Calculated properties

ScMgPt (space group Pnma) was studied in r2SCAN, where its calculated energy band gap equals 0.00 eV. Li2CrO4 (space group Pmn21) was studied in r2SCAN, where its calculated energy band gap equals 3.30 eV. RbCoO2 (space group Ima2) was studied in r²SCAN+U, where its calculated energy band gap equals 1.43 eV. Within PBE, AlB2-type gadolinium diboride is found to have a calculated energy band gap of 0.00 eV. Ag2PdO2 (space group Immm) was studied in r²SCAN+rVV10, where its calculated energy band gap equals 0.28 eV. magnesium thioindate (space group P3m1) was studied in HSE06, where its calculated energy band gap equals 0.48 eV. bismuth orthoniobate (space group I41/a) was studied in HSE06, where its calculated energy band gap equals 3.96 eV. Experiment gives BiNbO4 (phase not stated) a band gap of 3.5 eV. Within DD-r²SCANH with spin-orbit coupling, RbBiF6 (space group R-3) is found to have a calculated energy band gap of 8.37 eV.